GGA-PBEsol predicts that FePbSi (Ima2, #46) (remark: not the ground state) has a density of states within about 0.2 eV of the Fermi level of 0.547 states/eV per atom, a spin polarisation near the Fermi level of -20.90 % and a largest spin moment on one atom of 1.423 μB. evGW0@r²SCAN predicts that ScB2N3 (P63/m) has a computed smallest direct gap of 3.259 eV. LDA gives ordered Hf0.5Ti0.5TaSi4 (P2, #3) a computed band gap of 0.00 eV. PET-OMat-S (machine-learned potential) predicts that Cu4CdSnS6 (P2/m, #10) (remark: without LO-TO splitting) has a top optical phonon of 279 cm-1. GGA-PBEsol gives Ta3Nb4Ir6 (R-3m, #166) (with the lattice vectors of Ta3Nb4Co6) a computed band gap of 0.00 eV. AM05 predicts that Hf5Os4Co (P4/mmm, #123) has a computed band gap of 0.00 eV. GGA-PBEsol gives Zr3Ga3Al2 (Pmmm, #47) a volume of 17.7 Å³/atom. r²SCAN gives ordered Cu2Zn0.5Hg0.5GeSSe3 (Cm, #8) (+1.5% biaxial strain parallel to (001)) a longest distance from Zn to its first shell of neighbours of 2.519 Å and a strain normal to the (001) plane of -1.214 %.